Computed values

formula, space group, method, remark, mixing energy relative to Ge2SbGaTe5 and Ge2SbGaSe5 in the P3m1 structure [meV per atom]
Ge2SbGaTe4Se, P3m1, MACE-MPA-0 (machine-learned potential), doubtful: it includes the strain energy of another functional's geometry, 8.911